## one Al atom adsorbed on clean p(2×2)-reconstructed Si(100) with asymmetric dimers
DFT (PBEsol) results
remark: the same calculation in r2SCAN+rVV10 missed its lab check on barriers
hopping diffusion barrier in the easiest direction: 0.474 eV
hopping diffusion barrier in the second easiest direction: 0.508 eV

## a single Ru adatom on Cu(110) under 3% of biaxial compression
r2SCAN+rVV10 results
remark: not checked against measurements; the adatom is metastable, as it's lower once it enters or rearranges the surface
hopping diffusion barrier in the easiest direction: 0.431 eV
hopping diffusion barrier in the second easiest direction: 1.862 eV
barrier for exchange with a surface atom: 0.242 eV

## a single Pt adatom on two layers of pseudomorphic Ru on Pt(111)
r2SCAN+rVV10 results
remark: not checked against measurements; the added element's arrangement is assumed
hopping diffusion barrier in the easiest direction: 0.486 eV

## single copper adatom on molybdenum (110) subjected to 3% in-plane biaxial compression
RPBE results
remark: not checked against measurements
hopping diffusion barrier in the easiest direction: 0.198 eV

## Pt/Ni(111) (single adatom)
r2SCAN+rVV10 results
remark: this method missed its lab check on barriers
hopping diffusion barrier in the easiest direction: 0.114 eV

## Ir/Ir(100), single adatom
r2SCAN+rVV10 results
remark: this method missed its lab check on barriers
hopping diffusion barrier in the easiest direction: 1.238 eV
barrier for exchange with a surface atom: 0.594 eV

## a single Ir adatom on Ru(0001) under 1.5% of biaxial tension
RPBE results
remark: not checked against measurements
hopping diffusion barrier in the easiest direction: 0.591 eV

## single Cu adatom on the Ta(110) surface alloy with 25 at.% Ga in the outermost layer
RPBE results
remark: not checked against measurements; the added element's arrangement is assumed
hopping diffusion barrier in the easiest direction: 0.417 eV
barrier for exchange with a surface atom: 0.737 eV

## a single Ru adatom on W(110) with Ni in a quarter of its top layer
DFT (PBEsol) results
remark: not checked against measurements; the added element's arrangement is assumed
hopping diffusion barrier in the easiest direction: 0.951 eV
barrier for exchange with a surface atom: 1.202 eV

## a single Pb adatom on monolayer MoS2
HSE06//r2SCAN+rVV10 results
remark: the same calculation in r2SCAN+rVV10 missed its lab check on barriers
hopping diffusion barrier in the easiest direction: 0.148 eV

## a single Cu adatom on Al(111)
RPBE results
remark: the same calculation in r2SCAN+rVV10 missed its lab check on barriers
hopping diffusion barrier in the easiest direction: 0.032 eV
barrier for exchange with a surface atom: 0.456 eV

## a single Au adatom on Au(111) under 3% of biaxial compression
DFT (PBEsol) results
remark: not checked against measurements
hopping diffusion barrier in the easiest direction: 0.086 eV